{"compound": "GdAg₂In", "space_group": "Pm3̄m", "method": "HISS", "calculated E_g [eV]": 0.00}
{"compound": "Y₆As₅S", "space_group": "C2/m", "system": "+3% biaxial strain in the (001) plane", "method": "SevenNet-0 (machine-learned potential)", "elastic strain energy [meV/atom]": 14.74, "average in-plane stress (tensile positive) [GPa]": 3.143}